Simulation summary

[HSE06] BaSrTa2O7 (space group Immm): calculated band gap = 3.74 eV
[r2SCAN] YNi2B6 (space group Immm): calculated band gap = 0.00 eV